Crystal  System  Method  Remark  Reaction energy E_rxn, non-interacting separate adsorbates [eV]
reaction AlH2(Cp)* → AlH(Cp)* + H* on Al-terminated NiAl(100)  -  RPBE//rev-vdW-DF2  this method puts whole depositions too far uphill; an adsorbate's ring lies on the surface, and has nearly left its metal  -0.06
reaction Al(dmap)I* → AlI* + dmap* on Al-terminated Ni2Al3(10-11)  dmap: 1-dimethylamino-2-propoxide  optB88-vdW//rev-vdW-DF2  this method puts whole depositions too far uphill  0.04
adsorbed HCOOH → adsorbed COOH + adsorbed H on Ir(111) bearing 2.5 Me-amd ligands per nm²  1.61 nm² cell, Me-amd: N,N'-dimethylacetamidinate  r2SCAN+rVV10//rev-vdW-DF2  not checked against measurements  -0.75
reaction Al(Me-amd)(CH3)* → Al(Me-amd)* + CH3* on Al/Cu-terminated θ-CuAl2(101)  Me-amd: N,N'-dimethylacetamidinate  rev-vdW-DF2  this method puts whole depositions too far uphill  0.19